First-principles data

- BaSO₄ (Pnma, orthorhombic), (001) surface, outermost layer O, subsurface O and Ba: r²SCAN surface energy γ 0.41 J/m^2
- Ba₂ZnWO₆ (Fm3̄m, cubic), (100) surface, outermost layer a half-occupied layer of Ba, subsurface O: r²SCAN surface energy γ 1.15 J/m^2